First-principles data

hexagonal titanium diselenide (TiSe2) in P63mc, ε_biax = +1.6% in the (0001) plane / rev-vdW-DF2 (remark: doubtful: the average over energy may be far from the value at the Fermi level itself, and can even change the other way) / N(E) within ~0.2 eV of E_F: 0.358 states/eV per atom
tetragonal Ti5Nb4Ir in P4/mmm, cell parameters taken from Ti5Mo4Ir / HSE / N(E) within ~0.2 eV of E_F: 1.086 states/eV per atom
orthorhombic LaLu5IrSe2 in Amm2 / HSE / N(E) within ~0.2 eV of E_F: 0.487 states/eV per atom
orthorhombic Ti2Mo5Co in Pmmm, uniaxial strain ∥ [100]: +3% / HSEsol / N(E) within ~0.2 eV of E_F: 0.558 states/eV per atom / spin polarisation in the vicinity of the Fermi level: 20.06 % / largest on-site spin moment: 1.807 Bohr magnetons
cubic Pd6Cu2B in Fm-3m, cell parameters taken from Pd6Ag2B / HSEsol / N(E) within ~0.2 eV of E_F: 0.263 states/eV per atom
ReTe2 in P63/mmc / LDA / N(E) within ~0.2 eV of E_F: 0.916 states/eV per atom
orthorhombic MgCd2SnO4 in Imm2, pressurized to 20 GPa / BEEF-vdW / N(E) within ~0.2 eV of E_F: 0.117 states/eV per atom
Hf2Zr6ON in Fm-3m, +0.5% uniaxial strain along [110] / TM / N(E) within ~0.2 eV of E_F: 0.803 states/eV per atom